Calculated properties

When CaPdAu3 (Cmcm) is calculated with r2SCAN, the colour CIELAB (L*) is 79, the colour CIELAB (a*) is 1, the colour CIELAB (b*) is 4 and the colour CIELAB (C*) is 4.
When SrCaAu6 (Pm-3, cubic) is calculated with r2SCAN, the colour CIELAB (L*) is 70, the colour CIELAB (a*) is 4, the colour CIELAB (b*) is -4 and the colour CIELAB (C*) is 6.
We ran r2SCAN on ZrNiRuGa (F-43m, cubic) and found that its colour CIELAB (L*) is 74, its colour CIELAB (a*) is 1, its colour CIELAB (b*) is -3 and its colour CIELAB (C*) is 3.
When Hf3Au2Al4 (C2/m) is calculated with r2SCAN, the colour CIELAB (L*) is 76, the colour CIELAB (a*) is 1, the colour CIELAB (b*) is 3 and the colour CIELAB (C*) is 3.
When TiW2 (P-3m1, trigonal) is calculated with r2SCAN, the colour CIELAB (L*) is 78, the colour CIELAB (a*) is 1, the colour CIELAB (b*) is 2 and the colour CIELAB (C*) is 2.
When Ni3Pd2Ga8 (Cmmm, orthorhombic) is calculated with r2SCAN, the colour CIELAB (L*) is 77, the colour CIELAB (a*) is 4, the colour CIELAB (b*) is 3 and the colour CIELAB (C*) is 5.
When Ba2MgRh4Sn3 (P-4m2, tetragonal) is calculated with r2SCAN, the colour CIELAB (L*) is 78, the colour CIELAB (a*) is -6, the colour CIELAB (b*) is 1 and the colour CIELAB (C*) is 6.
We ran r2SCAN on SrLa3O4Se3 (Amm2, orthorhombic) and found that its colour CIELAB (L*) is 63, its colour CIELAB (a*) is -2, its colour CIELAB (b*) is 7 and its colour CIELAB (C*) is 7.
When Ca3Ni4Sn4 (I-43m, cubic) is calculated with r2SCAN, the colour CIELAB (L*) is 74, the colour CIELAB (a*) is 2, the colour CIELAB (b*) is -1 and the colour CIELAB (C*) is 3.
When Pd2ScO4 (I41/a, tetragonal) is calculated with r2SCAN, the colour CIELAB (L*) is 55, the colour CIELAB (a*) is 0.00, the colour CIELAB (b*) is -11 and the colour CIELAB (C*) is 11.
When La3MgPd8 (R3m, rhombohedral) is calculated with r2SCAN, the colour CIELAB (L*) is 76, the colour CIELAB (a*) is 2, the colour CIELAB (b*) is 0.00 and the colour CIELAB (C*) is 2.
When Ni2SnTe2 (P63/mmc, hexagonal) is calculated with r2SCAN+rVV10, the colour CIELAB (L*) is 76, the colour CIELAB (a*) is -3, the colour CIELAB (b*) is -2 and the colour CIELAB (C*) is 4.
When Ni3Au2Ga2 (R-3m, rhombohedral) is calculated with r2SCAN, the colour CIELAB (L*) is 78, the colour CIELAB (a*) is 2, the colour CIELAB (b*) is 13 and the colour CIELAB (C*) is 14.
We ran r2SCAN+rVV10 on La5AsSe4 (I4/mmm) and found that its colour CIELAB (L*) is 50, its colour CIELAB (a*) is -5, its colour CIELAB (b*) is -1 and its colour CIELAB (C*) is 5.
When LaGaSn (P3m1) is calculated with r2SCAN, the colour CIELAB (L*) is 75, the colour CIELAB (a*) is 0.00, the colour CIELAB (b*) is -2 and the colour CIELAB (C*) is 2.
We ran r2SCAN on ErCuGe (P63mc, hexagonal) and found that its colour CIELAB (L*) is 83, its colour CIELAB (a*) is -3, its colour CIELAB (b*) is 9 and its colour CIELAB (C*) is 9.
When NiIrTe4 (P2/m, monoclinic) is calculated with r2SCAN+rVV10, the colour CIELAB (L*) is 79, the colour CIELAB (a*) is 1, the colour CIELAB (b*) is 7 and the colour CIELAB (C*) is 7.
We ran r2SCAN on Ti2TaAg (P4/mmm) and found that its colour CIELAB (L*) is 81, its colour CIELAB (a*) is 2, its colour CIELAB (b*) is 5 and its colour CIELAB (C*) is 5.
When Na2AgSnCl6 (R3, rhombohedral) is calculated with r2SCAN+rVV10, the colour CIELAB (L*) is 30, the colour CIELAB (a*) is 7, the colour CIELAB (b*) is -16 and the colour CIELAB (C*) is 17.
When Sr2Pt5B4 (C2/m, monoclinic) is calculated with r2SCAN, the colour CIELAB (L*) is 74, the colour CIELAB (a*) is 0.00, the colour CIELAB (b*) is 2 and the colour CIELAB (C*) is 2.
We ran r2SCAN on Nb5Mo4Ir (P4/mmm, tetragonal) and found that its colour CIELAB (L*) is 82, its colour CIELAB (a*) is 2, its colour CIELAB (b*) is 5 and its colour CIELAB (C*) is 5.
We ran r2SCAN on LaRhIrGe2 (I-4m2, tetragonal) and found that its colour CIELAB (L*) is 73, its colour CIELAB (a*) is 4, its colour CIELAB (b*) is -1 and its colour CIELAB (C*) is 4.
When La2AuAl3 (P63/mmc, hexagonal) is calculated with r2SCAN, the colour CIELAB (L*) is 81, the colour CIELAB (a*) is -1, the colour CIELAB (b*) is 1 and the colour CIELAB (C*) is 1.
We ran r2SCAN on La3MgGa2 (P4/mmm, tetragonal) and found that its colour CIELAB (L*) is 82, its colour CIELAB (a*) is -4, its colour CIELAB (b*) is 1 and its colour CIELAB (C*) is 4.